[ωB97X-D3(BJ)] gaseous Cu(CNMe)⁺, singlet, cation of: (methyl isocyanide)copper: charge on the Cu atom from Hirshfeld population analysis (HPA) = 0.69 e, Hirshfeld charge on the methyl isocyanide ligand = 0.31 e
[ωB97X-D3(BJ)] gaseous CuH(dmap)⁻, singlet, anion of: (1-dimethylamino-2-propoxo)hydridocopper: charge on the Cu atom from Hirshfeld population analysis (HPA) = 0.00 e, Hirshfeld charge of the lone H atom attached to the central Cu atom = -0.34 e, Hirshfeld charge on the 1-dimethylamino-2-propoxo ligand = -0.66 e
[ωB97X-D3(BJ)] gaseous Cu(PH3)⁻, singlet, in loosely held pieces, anion of: (phosphine)copper: charge on the Cu atom from Hirshfeld population analysis (HPA) = -0.86 e
[ωB97X-D3(BJ)] gaseous CuCl(NH2), name: amidochlorocopper: charge on the Cu atom from Hirshfeld population analysis (HPA) = 0.45 e, charge on the Cl atom from Hirshfeld population analysis (HPA) = -0.42 e, Hirshfeld partial charge on the amido ligand = -0.04 e, Hirshfeld spin population on the Cu atom = 0.39, Hirshfeld spin population on the Cl atom = 0.06, Hirshfeld spin population on the NH2 ligand = 0.56
[ωB97X-D3(BJ)] gaseous Cu(acac)⁻, doublet, anion of: (acetylacetonato)copper: charge on the Cu atom from Hirshfeld population analysis (HPA) = -0.31 e, net Hirshfeld charge on the acetylacetonato ligand = -0.69 e, Hirshfeld spin population on the Cu atom = 0.92, Hirshfeld spin population on the acetylacetonato ligand = 0.07
[ωB97X-D3(BJ)] gaseous Cu(CO)2⁺, singlet, cation of: dicarbonylcopper: charge on the Cu atom from Hirshfeld population analysis (HPA) = 0.58 e, Hirshfeld partial charge on each coordinated CO = 0.21 e
[ωB97X-D3(BJ)] gaseous Cu(acac)(NCMe)⁻, doublet, anion of: (acetonitrile)(acetylacetonato)copper (remark: the ion is at best metastable): charge on the Cu atom from Hirshfeld population analysis (HPA) = 0.31 e, net Hirshfeld charge on the acetylacetonato ligand = -0.64 e, Hirshfeld charge on the acetonitrile ligand = -0.67 e, Hirshfeld spin population on the Cu atom = 0.07, Hirshfeld spin population on the acetylacetonato ligand = 0.01, Hirshfeld spin population on the acetonitrile ligand = 0.92
[ωB97X-D3(BJ)] gaseous Cu(vtms)⁺, singlet, rearranged, cation of: (vinyltrimethylsilane)copper: charge on the Cu atom from Hirshfeld population analysis (HPA) = 0.59 e